Computed values

amorphous In-Zn mixed oxide with a molar In-to-Zn ratio of 2:1, In atom (bonded to 6 O; 3.47 Å from the defect) at interstitial H (charge -1; as H on metal; nearest metals Zn at 1.8 Å, In at 1.9 Å, Zn at 2.3 Å, Zn at 2.9 Å and In at 3.5 Å) by r2SCAN (remark: such values missed their lab check, which had only other elements; a learned potential made the glass; usually not the lowest form at this charge; the sign means little, as η is near 1) -> QCC C_Q for In-115 -182 MHz, ηQ 0.98
amorphous In-Zn mixed oxide with a molar In-to-Zn ratio of 5:1, In atom (with a share of the trapped electrons; neighbours O at 2.20, 2.21, 2.23, 2.25 and 2.25 Å; nearest metal In at 2.78 Å; 2.31 Å from the defect) at interstitial H (charge -1; as a hydroxyl; nearest metals Zn at 2.2 Å, In at 2.3 Å, In at 2.6 Å, In at 2.8 Å and In at 3.4 Å) by LAK on r2SCAN geometries (remark: such values missed their lab check, which had only other elements; a learned potential made the glass; it may ionize in a larger cell; metals trap two of the electrons, and in HSE06 such forms are almost never as stable as charge +1) -> QCC C_Q for In-115 201 MHz, ηQ 0.17
amorphous In-Ga mixed oxide with a molar In-to-Ga ratio of 2:1, In atom (bonded to 6 O; 3.34 Å from the defect) at interstitial H (charge -1; as H on metal; nearest metals In at 1.8 Å, In at 1.8 Å, Ga at 3.0 Å, Ga at 3.1 Å and In at 3.3 Å) by r2SCAN (remark: such values missed their lab check, which had only other elements; a learned potential made the glass; usually not the lowest form at this charge) -> QCC C_Q for In-115 -127 MHz, ηQ 0.87
non-crystalline InGaZnO4 formed by cooling at 270 kelvin per picosecond, In atom (bonded to 6 O; 3.83 Å from the defect) at an O vacancy with one H 4.0 Å away (charge -1; as H on metal; the missing O was bonded to 2 In and 1 Ga; the metals nearest to the vacant site are Zn at 1.7 Å, In at 2.0 Å, In at 2.5 Å, Zn at 3.0 Å and Ga at 3.5 Å) by HSE06 on r2SCAN geometries (remark: such values missed their lab check, which had only other elements; a learned potential made the glass; it may ionize in a larger cell; metals trap two of the electrons, and in HSE06 such forms are almost never as stable as charge +1) -> QCC C_Q for In-115 270 MHz
amorphous In-Ga mixed oxide with a molar In-to-Ga ratio of 3:1, In atom (bonded to 6 O at 2.05 to 2.49 Å), pristine, quenched model 7 by LAK on r2SCAN geometries (remark: such values missed their lab check, which had only other elements; a learned potential made the glass) -> QCC C_Q for In-115 -205 MHz
In-Ga-Zn oxide (amorphous, 3:1:1 metal atomic ratio), In atom (bonded to 5 O at 2.13 to 2.16 Å), pristine, quenched model 6 by r2SCAN with semicore states (remark: such values missed their lab check, which had only other elements; a learned potential made the glass) -> QCC C_Q for In-115 239 MHz